LiPb$_2$ReO$_6$ (Fm$\bar{3}$m) by PBE => bulk modulus B 94 GPa
spinel MnO$_2$ by PBE => bulk modulus B 105 GPa; vs experiment: MnO2 (phase not stated): bulk modulus = 340 GPa (polycrystal, adiabatic, Birch-Murnaghan fit, initial density 4.31 g/cm3, shock-wave Hugoniot)
BaNCSCl (P21/m) by PBE => calculated band gap 4.14 eV
K2ZnSiH8 (P3m1) by r2SCAN+D3(BJ) => average volume per atom 17.1 A^3/atom
Sr$_2$MnBiO$_6$ (Fm$\bar{3}$m) by PBEsol => calculated band gap 0.00 eV
ScNbO$_4$ (P$\bar{4}$m2) by PBE (remark: doubtful) => electron effective mass m* 0.62 mₑ
SrAg$_2$ZrTe$_4$ (Cmm2) by PBE => reciprocal of the direction-averaged inverse hole effective mass 0.689 mₑ
Pb$_6$W$_2$O$_{10}$Br$_3$Cl (Amm2), [001] axis strained uniaxially by -1% by HSE06@PBE => calculated band gap 3.60 eV
Cd$_2$Bi (P6/mmm) by r2SCAN (remark: doubtful) => density of states N(E) averaged over approximately E$_F$ ± 0.2 eV 0.433 states/eV per atom
TiTaNbRu3 (Pmm2), at 8 GPa by r2SCAN => average volume per atom 14.9 A^3/atom
Cd$_2$In$_3$GaO$_8$ (R$\bar{3}$m), (0001) biaxial strain, ε = +1.6% by MACE-MPA-0 (machine-learned potential) => average volume per atom 14.0 A^3/atom
monoclinic Bi$_2$O$_3$, +3% biaxial strain parallel to (010), zero out-of-plane strain by r2SCAN => reciprocal of the direction-averaged inverse hole effective mass 1.288 mₑ, E$_{strain}$ 13.49 meV/atom, ⟨σ$_∥$⟩ (tension positive) 4.341 GPa
VHfS2Se2, sheet, +1% uniaxial strain along a shortest lattice vector by PBEsol => density of states N(E) averaged over approximately E$_F$ ± 0.2 eV 0.483 states/eV per atom, near-E$_F$ spin polarization 78.23 %, highest spin moment of any atom 1.070 Bohr magnetons, E$_{strain}$ 0.667 meV/atom, uniaxial stress as force per unit width (positive for tension) 0.695 N/m
FeGaGe (Fddd) by PBE => net magnetization 0.41 Bohr magnetons per atom
Ga$_4$TeSe$_2$S (P3m1) by PET-OMat-S+D3(BJ) (machine-learned potential) => lowest zone-center optical phonon frequency (negative if imaginary) 18.23 1/cm
perovskite-type RbNbO3 (Amm2), -4.5% biaxial strain in the (001) plane by HSE06 => calculated band gap 3.62 eV